Simulation summary

At the r²SCAN+D3(BJ) level, Zr3S2Se2Te2 (P3m1, trigonal) shows a min. optical phonon freq. at Γ (imag. as negative) of 19.51 cm-1.

At the r2SCAN level, K2RbYI6 (R3, rhombohedral) shows a min. optical phonon freq. at Γ (imag. as negative) of 27.19 cm-1.

According to r2SCAN, HgGa4Sb4S (R3m) has a min. optical phonon freq. at Γ (imag. as negative) of 22.04 cm-1.

At the PET-OMAD-S (machine-learned potential) level, NbCo2Cu (Fm-3m, cubic) (+0.75% biaxial strain in the (001) plane) shows a min. optical phonon freq. at Γ (imag. as negative) of 194.1 cm-1.

At the r²SCAN+D3(BJ)-ATM level, Ag2SnF6 (P-31m, trigonal) (on the lattice of Na2SnF6) shows a min. optical phonon freq. at Γ (imag. as negative) of -80.45 cm-1, an average high-frequency dielectric constant of 2.848 and a direction-averaged n(0) of 1.688.

At the rigid-ion Morse (force field) level, zinc metastannate (C2/m, monoclinic) shows a min. optical phonon freq. at Γ (imag. as negative) of 84.67 cm-1.

At the PBEsol level, BaHfIrAl (F-43m, cubic) shows a min. optical phonon freq. at Γ (imag. as negative) of 92.07 cm-1, an optical reflectance for 589 nm light of 64.33 %, a refractive index at a wavelength of 589 nm of 4.138, an extinction coefficient κ (λ = 589 nm) of 4.473 and an energy at which optical absorption first reaches 10 per micrometre of 0.815 eV.

At the PBEsol level, GeSi2 (I4_1/amd, tetragonal) (+1% uniaxial strain along [100]) shows a min. optical phonon freq. at Γ (imag. as negative) of 95.87 cm-1, a mean phonon thermal conductivity κ_ph at a temperature of 300 K of 54.89 W/m-K, a κ_lat ⊥ c at 300 K of 62.16 W/m-K and a direction-averaged lattice contribution to the thermal conductivity at 300 K with every element isotopically pure of 62.90 W/m-K.

According to PET-OMat-S (machine-learned potential), MgSnSbBi (R3m) has a min. optical phonon freq. at Γ (imag. as negative) of 19.95 cm-1.

At the HSE06 level, Ca3PN3 (P4/mmm, tetragonal) (on the lattice of Ca3BN3) shows a min. optical phonon freq. at Γ (imag. as negative) of -660.1 cm-1.

At the PBEsol level, Tl3TaS4 (I-43m) shows a min. optical phonon freq. at Γ (imag. as negative) of 27.64 cm-1, an average high-frequency dielectric constant of 7.258, a direction-averaged n(0) of 2.694 and an optical anisotropy Δn (n_e − n_o) of 0.000.

According to PBEsol, Hf6CNO (P312) (-4.5% uniaxial strain along [1-100], other dimensions held) has a min. optical phonon freq. at Γ (imag. as negative) of 90.29 cm-1.